Calculated properties

crystal & theory & favoured charge state q for E$_{F}$ in the middle of the gap [e] & maximum stable charge state [e] & q$_{min}$ (stable charge states) [e] \\
\hline
a vacancy of Se in free-standing monolayer WSSe (Janus 2H) & dielectric-dependent range-separated hybrid r²SCAN & 0.00 & 0.00 & -1 \\